- Fe2O(O2)2 (I422, #97): r2SCAN+U G-modulus 24 GPa, Young's modulus E 67 GPa
- MnCo2Cu2Be2Ga (P4/mmm, #123): r²SCAN G-modulus 80 GPa, Young's modulus E 204 GPa
- Na2CoAlO4 (Pc, #7): r²SCAN G-modulus 32 GPa, Young's modulus E 84 GPa
- ordered Mg0.125Zn0.875Se (F-43m, #216): r²SCAN G-modulus 28 GPa, Young's modulus E 72 GPa
- TiV3Pd8 (Pmmm, #47): r²SCAN G-modulus 69 GPa, Young's modulus E 183 GPa
- SiO2 (C2/m): r²SCAN G-modulus 83 GPa, Young's modulus E 212 GPa [experimental value: SiO2 (amorphous): Young's modulus 73 GPa (bulk); SiO2 (amorphous, silica glass): shear modulus 31.2 GPa]
- Be7B2C3 (R3m, #160): r²SCAN G-modulus 235 GPa, Young's modulus E 511 GPa
- W3MnRh4 (Pmm2): r²SCAN G-modulus 121 GPa, Young's modulus E 314 GPa